Computed values

Task: estimate the r2SCAN+U shifted to the HSE06 gap result for monoclinic Fe3OF7 in Cc, monoclinic.
Answer: refractive index nb at 589 nm 1.59, index of refraction at 589 nm for light polarized 26° from the c-axis 1.66 and n(589 nm) at 45° from the a axis 1.71

Q: What does r2SCAN+rVV10 shifted to the HSE06 gap give for orthorhombic Pa(PO4)F2 in Pmmn, orthorhombic?
A: The RI at 589 nm (along a) is 1.63, the refractive index nb at 589 nm is 1.63 and the c-axis refractive index at 589 nm is 1.62.

Task: estimate the r2SCAN shifted to the HSE06 gap result for orthorhombic LaBiO3 in Pnma, orthorhombic.
Answer: RI at 589 nm (along a) 2.22, refractive index nb at 589 nm 2.25 and c-axis refractive index at 589 nm 2.30

Task: estimate the r2SCAN shifted to the HSE06 gap result for CaAlH5 in P21/c.
Answer: refractive index nb at 589 nm 2.00, n(589 nm) at 52° from the a axis 2.03 and index of refraction at 589 nm for light polarized 14° from the c-axis 2.05

Task: estimate the r2SCAN+rVV10 shifted to the HSE06 gap result for C16H14Ag2CuN6 in C2/c.
Answer: n(589 nm) at 28° from the a axis 1.61, refractive index nb at 589 nm 1.84 and index of refraction at 589 nm for light polarized 46° from the c-axis 1.86

Q: What does r2SCAN+rVV10 shifted to the HSE06 gap give for KInSnCl4 in I4mm?
A: The refractive index perpendicular to the c axis at 589 nm is 2.68 and the c-axis refractive index at 589 nm is 2.12.

Q: What does r2SCAN+rVV10 shifted to the HSE06 gap give for PdSeO3 in C2/m?
A: The n(589 nm) at 51° from the a axis is 2.11, the index of refraction at 589 nm for light polarized 23° from the c-axis is 2.22 and the refractive index nb at 589 nm is 2.46.

Q: What does r2SCAN+rVV10 shifted to the HSE06 gap give for trigonal Rb2Gd2Te3S in P3m1, trigonal?
A: The refractive index perpendicular to the c axis at 589 nm is 2.89 and the c-axis refractive index at 589 nm is 2.57.